Simulation summary

crystal; symmetry; system; method; remark; result
Cd3Mg2S4Se; Imm2, orthorhombic; -; r²SCAN; -; "lowest zone-centre optic mode frequency (negative when imaginary) 41.18 1/cm; average high-frequency dielectric constant 4.833; zero-frequency electronic refractive index (directional average) 2.199"
Al2Au2SSe3; C2, monoclinic; -; GGA-PBEsol; -; "lowest zone-centre optic mode frequency (negative when imaginary) 35.55 1/cm; average high-frequency dielectric constant 8.635; zero-frequency electronic refractive index (directional average) 2.939"
MgLaY; I4mm; +1.12% shear strain between [110] and [001]; PET-MAD-S 1.6 (machine-learned potential); -; lowest zone-centre optic mode frequency (negative when imaginary) 46.10 1/cm
cubic antiperovskite Ca3OSn; -; +1.5% biaxial strain in the (111) plane; vdW-DF2; -; lowest zone-centre optic mode frequency (negative when imaginary) 94.79 1/cm
CuPd2Zn; Fm-3m, cubic; -1.6% biaxial strain in the (110) plane; HSE03; -; lowest zone-centre optic mode frequency (negative when imaginary) 151.7 1/cm
Ag2Al2S3Te; C2, monoclinic; -; MACE-MPA-0 (machine-learned potential); -; lowest zone-centre optic mode frequency (negative when imaginary) 31.40 1/cm
O7Si2Ti2; C2/m, monoclinic; -; r²SCAN; doubtful: it relaxed to a cell whose proportions differ from the given one's by over 8%; lowest zone-centre optic mode frequency (negative when imaginary) -189.6 1/cm
HfMg3Sc4; P4/mmm, tetragonal; -; PET-OMat-S (machine-learned potential); -; lowest zone-centre optic mode frequency (negative when imaginary) 58.83 1/cm